{"compound": "Zn2RhTi", "space_group": "P2_1/m, #11", "method": "r²SCAN", "D(EF) [per eV per atom]": 0.54}
{"compound": "NbS3", "space_group": "P2_1/m, #11", "method": "r²SCAN+rVV10", "D(EF) [per eV per atom]": 0.29}